Simulation summary

According to vdW-DF-cx, a (100) thin film of Rb2CdF2Cl2 (≈9-Å-thick layer with the outermost Cd substituted by Zn, indices in the ordered crystal's lattice basis) has an ionization potential (IP) of 5.92 eV.

According to SCAN+rVV10, Ba4As2O (space group #107) has a computed lowest direct band-gap energy E_dir of 0.954 eV.

At the HISS+SOC level, the (101) Ba4SnP surface (space group #123) (d_slab = 18.2 Å) shows an electron work function of 1.70 eV.

At the WC level, Ti3Co4Ag (space group #12) shows a density of states within about 0.4 eV of the Fermi energy of 0.785 states/eV per atom.

At the MS1 level, the (11-20) MgHfAs2 surface (space group #166) (d_slab = 9.5 Å) (remark: doubtful: it includes the strain energy of another functional's geometry) shows a surface formation energy of 1.14 J/m2.

According to DFT-PBEsol, EuPt4In (space group #216) has a density of states within about 0.4 eV of the Fermi energy of 1.531 states/eV per atom, a spin polarization around the Fermi energy of 74.48 % and a highest spin moment of any atom of 6.609 μ_B.

At the rVV10 level, Nb2W2S5Te3 (space group #6) shows a density of states within about 0.4 eV of the Fermi energy of 0.453 states/eV per atom.

According to r2SCAN+D3(BJ), a 2D slab of ZrTiSe4 (space group #12) (1-layer) has an ionization potential (IP) of 5.62 eV.

At the r2SCAN+rVV10 level, the (100) CaPdAuGa2 surface (space group #129) (d_slab = 6.3 Å) shows an electron work function of 3.83 eV.

According to vdW-DF-cx, Ir substituting for Ru in RuO2 (space group Pa-3) (1 in 8) (remark: doubtful: it includes the strain energy of another functional's geometry) has a substitution energy of 0.61 eV.

According to DFT (r2SCAN), FrTl2F7 (space group #65) has a lattice parameter a of 6.847 Å, a unit cell dimension b of 11.73 Å and a lattice parameter c of 4.397 Å.

According to DFT (r2SCAN), a P-on-Ge substitution (site 3 of 6) in SnSi3CGe3 (space group #6) (1 of 12 replaced) has a density of states within about 0.4 eV of the Fermi energy of 0.099 states/eV per atom.

At the hybrid DFT (HSE06) level, neutral antisite La on the Cu sublattice in La4CuZn (space group #123) (24-atom simulation cell) shows a density of states within about 0.4 eV of the Fermi energy of 0.907 states/eV per atom.

According to PBEsol+DMFT, a neutral Ga-on-Se antisite in Cr2GaSe4 (space group Fd-3m) (28-atom cell) has a highest long-lived on-site d-electron moment in the paramagnetic (PM) phase of 3.803 μ_B and a largest equal-time local magnetic moment of any d shell of 3.953 μ_B.

According to PET-MAD-S 1.6 (machine-learned potential), the (110) MgTiTa surface (space group #129) (d_slab = 4.6 Å) has a surface formation energy of 1.67 J/m2.

According to PBEsol+DMFT, Co3Ga2SnGe (space group C2/c) has a highest long-lived on-site d-electron moment in the paramagnetic (PM) phase of 0.282 μ_B, a largest equal-time local magnetic moment of any d shell of 1.381 μ_B and a m*/m_band of 1.482.

At the DFT (r2SCAN) level, the (001) Sr2SnS3 surface (space group #15) (d_slab = 15.9 Å) shows an ionization potential (IP) of 3.68 eV.

At the r2SCAN+rVV10 level, the (110) Ti3TaMn2 surface (space group #123) (d_slab = 8.4 Å) shows a density of states within about 0.2 eV of the Fermi energy of 0.972 states/eV per atom.

At the DFT (r2SCAN) level, Rb3ErP2O8 (space group #164) shows a formation energy per atom of -2.87 eV per atom.

According to r2SCAN+D3(BJ), I substituting for S (4-fold site) in Bi2OS2 (space group Cmme) (1 in 12) has a lattice parameter a of 5.623 Å, a unit cell dimension b of 5.688 Å, a lattice parameter c of 14.06 Å and a per-atom volume change ΔV/V0 of 3.846 %.

At the DFT-PBEsol level, Pb substituting for Bi in PdSn6Bi2 (space group P31m) (1 in 6) shows a lattice parameter a of 8.161 Å, a lattice parameter c of 4.153 Å, an average of the 9 shortest interatomic distances from the doping site of 3.312 Å and a per-atom volume change ΔV/V0 of -0.148 %.

At the r2SCAN+rVV10 level, the (110) WMo2Cr surface (space group #123) (d_slab = 8.7 Å) shows a density of states within about 0.2 eV of the Fermi energy of 0.884 states/eV per atom.

According to GAM, a (0001) thin film of V3Ru2Fe2 (thickness t ≈ 12 Å (ordered-cell indices)) (remark: doubtful) has an electron work function of 4.09 eV.

At the DFT (r2SCAN) level, a neutral Sc vacancy in ScZrNi2 (space group Fm-3m) (32-atom cell, from the pure elements) (remark: doubtful) shows an E_form of 2.28 eV.